First-principles data

DFT-r2SCAN run on 2H-tungsten diselenide (No. 194), pair made of a P atom occupying a Se lattice site and a missing Se atom, polytype 2H, measured unit-cell dimensions, charge q = -1 (remark: such values missed their lab check, which had only other elements) finished: W 4f EB(defective) − EB(pristine) in the initial-state picture for an atom 1.9 Å from the defect centre = -0.56 eV, mean initial-state Se 3d binding energy shift of 2 atoms at 2.7 Å from the defect centre, relative to the pristine crystal = -0.40 eV, W 4f EB(defective) − EB(pristine) in the initial-state picture for an atom 2.9 Å from the defect centre = -0.35 eV, W 4f EB(defective) − EB(pristine) in the initial-state picture for an atom 3.0 Å from the defect centre = -0.57 eV, W 4f EB(defective) − EB(pristine) in the initial-state picture for an atom 3.6 Å from the defect centre = -0.33 eV, Se 3d EB(defective) − EB(pristine) in the initial-state picture for an atom 3.7 Å from the defect centre = -0.33 eV